First-principles data

ωB97X-D3(BJ) gives an intermediate of the gas-phase ligand exchange CoCl2 + SiH2Cl2 → CoHCl + SiHCl3 (quartet, with both the old and the new bonds, off the path) a fragment spin population of reactant 1 of 2.85.
ωB97X-D3(BJ) predicts that the pre-reaction complex of the gas-phase ligand exchange WHBr4 + AlH3 → WH2Br3 + AlH2Br (doublet state) has a fragment spin population of reactant 1 of 1.00.